Computed values

compound  space group  method  exfoliation energy per unit area [meV Å⁻²]  exfoliation energy [meV atom⁻¹]  monolayer DOS at EF [per eV per atom]  single-layer work function Φ [eV]  monolayer thickness excluding van der Waals radii [Å]
orthorhombic AlTa3Te6  Pnma  r²SCAN+rVV10  22.2  84  0.50  4.92  3.77